Crystal  Space group  Functional  Remark  Result
Li6PS5I  Cc  DFT (r2SCAN)  signs depend on the cell's orientation  piezoelectric coefficient d31 2.1 pC/N; piezoelectric coefficient d32 5.5 pC/N; piezoelectric coefficient d33 -8.3 pC/N; piezoelectric coefficient d35 -5.5 pC/N
Ga8O5(BO4)(BO3)3  Cm  DFT (r2SCAN)  signs depend on the cell's orientation  piezoelectric coefficient d31 0.4 pC/N; piezoelectric coefficient d32 0.0 pC/N; piezoelectric coefficient d33 -0.9 pC/N; piezoelectric coefficient d35 3.1 pC/N
Sc3AsO7  C222_1  DFT (r2SCAN)  signs depend on the cell's orientation  piezoelectric coefficient d14 -0.9 pC/N; piezoelectric coefficient d25 -0.6 pC/N; piezoelectric coefficient d36 -7.0 pC/N
SrB4O7  Pmn2_1  DFT (r2SCAN)  signs depend on the cell's orientation  piezoelectric coefficient d15 -2.2 pC/N; piezoelectric coefficient d24 -0.6 pC/N; piezoelectric coefficient d31 -1.9 pC/N; piezoelectric coefficient d32 -1.4 pC/N; piezoelectric coefficient d33 0.4 pC/N
ordered Sc0.25Al0.75N  Cm  DFT (r2SCAN)  signs depend on the cell's orientation  piezoelectric coefficient d11 -6.1 pC/N; piezoelectric coefficient d12 2.9 pC/N; piezoelectric coefficient d13 0.9 pC/N; piezoelectric coefficient d15 -14.8 pC/N; piezoelectric coefficient d24 3.8 pC/N; piezoelectric coefficient d26 1.5 pC/N
(H3O)LiSO4  Pna2_1  DFT (r2SCAN)  signs depend on the cell's orientation  piezoelectric coefficient d15 7.5 pC/N; piezoelectric coefficient d24 -0.9 pC/N; piezoelectric coefficient d31 -0.8 pC/N; piezoelectric coefficient d32 -1.5 pC/N; piezoelectric coefficient d33 -1.7 pC/N
Hg2ZnS3  P3m1  DFT (r2SCAN)  signs depend on the cell's orientation  piezoelectric coefficient d15 -10.9 pC/N; piezoelectric coefficient d22 -7.6 pC/N; piezoelectric coefficient d31 -5.1 pC/N; piezoelectric coefficient d33 8.7 pC/N
YCuS2  P212121  DFT (r2SCAN)  signs depend on the cell's orientation  piezoelectric coefficient d14 7.1 pC/N; piezoelectric coefficient d25 1.2 pC/N; piezoelectric coefficient d36 -1.9 pC/N